Simulation summary

Q: What does HSE06 ΔSCF on r2SCAN geometries give for an O atom (neighbours Ga at 1.88 Å (which has 4 O), In at 2.19 Å (7 O), In at 2.19 Å (6 O); 3.26 Å from the defect) at an O vacancy holding one H (charge +1; as H on metal; the missing O was bonded to 2 Ga and 1 Zn; nearest metals Ga at 1.7 Å, Zn at 1.8 Å, Ga at 2.1 Å, Zn at 3.6 Å and In at 3.6 Å) in a-InGaZnO4 cooled at a rate of 3 × 10¹² K/s (remark: not checked against measurements; a learned potential made the glass; includes a lasting rearrangement of the glass; without the cell's charged background, about 0.2 eV higher per unit of positive charge)?
A: The O 1s binding energy relative to the average for oxygen in the defect-free film is -0.54 eV.